ReWS₂TeSe (space group No. 6) by vdW-DF (remark: doubtful: it includes the strain energy of another functional's geometry) -> energy of mixing from WReS2Se2 and WReS2Te2 in the Pm structure -1.933 meV/atom